HSE06 at r2SCAN's lattice run on α-quartz O2Si, N–P complex (N_O–P_Si), charge +1, C1 symmetry, atom: the defect's N, with 1 P and 1 Si as neighbours finished: Einstein frequency along the stiffest axis (all other atoms fixed) = 1002 cm⁻¹
r²SCAN run on monoclinic HfO2 in P21/c, In on Hf's site next to S on O's site, charge +3, at a 4-fold site of O, C1 symmetry, atom: the defect's S, with 2 O, 1 In and 2 Hf as neighbours finished: Einstein frequency along the stiffest axis (all other atoms fixed) = 543 cm⁻¹, single-atom vibrational frequency along the axis of intermediate stiffness with all other atoms frozen = 500 cm⁻¹, lowest principal Einstein frequency of the atom with the rest of the lattice held fixed = 327 cm⁻¹
r²SCAN run on diamond cubic Si in Fd-3m, N–Se complex (N_Si–Se_Si), charge +1, C3v symmetry, atom: the defect's N, with 3 Si as neighbours finished: Einstein frequency along the stiffest axis (all other atoms fixed) = 616 cm⁻¹, single-atom vibrational frequency along the axis of intermediate stiffness with all other atoms frozen = 609 cm⁻¹, lowest principal Einstein frequency of the atom with the rest of the lattice held fixed = 352 cm⁻¹
r²SCAN run on alpha-Al2O3 in R-3c, interstitial N, charge 0, C1 symmetry, atom: the defect's N, with 1 O and 3 Al as neighbours finished: Einstein frequency along the stiffest axis (all other atoms fixed) = 987 cm⁻¹, single-atom vibrational frequency along the axis of intermediate stiffness with all other atoms frozen = 742 cm⁻¹, lowest principal Einstein frequency of the atom with the rest of the lattice held fixed = 438 cm⁻¹
r²SCAN run on 4H-CSi, B interstitial, 4H polytype, charge +1, C3v symmetry, atom: the defect's B, with 3 C and 6 Si as neighbours finished: Einstein frequency along the stiffest axis (all other atoms fixed) = 554 cm⁻¹, single-atom vibrational frequency along the axis of intermediate stiffness with all other atoms frozen = 553 cm⁻¹, lowest principal Einstein frequency of the atom with the rest of the lattice held fixed = 527 cm⁻¹
RPBE at r2SCAN's lattice run on beta-N4Si3, Mg–O complex (Mg_Si–O_N), charge -1, Cs symmetry, atom: the defect's O, with 2 Si and 1 Mg as neighbours finished: Einstein frequency along the stiffest axis (all other atoms fixed) = 775 cm⁻¹
r²SCAN run on 2H-AlN, B–H complex (B_Al–H_i), charge -1, Cs symmetry, atom: the defect's B, with 1 H and 3 N as neighbours finished: Einstein frequency along the stiffest axis (all other atoms fixed) = 854 cm⁻¹, single-atom vibrational frequency along the axis of intermediate stiffness with all other atoms frozen = 656 cm⁻¹, lowest principal Einstein frequency of the atom with the rest of the lattice held fixed = 652 cm⁻¹
RPBE run on hexagonal BN, C–C complex (C_B–C_N), at the measured lattice, charge +1, C2v symmetry, atom: the defect's C nearest to N, with 2 N and 1 C as neighbours finished: Einstein frequency along the stiffest axis (all other atoms fixed) = 1157 cm⁻¹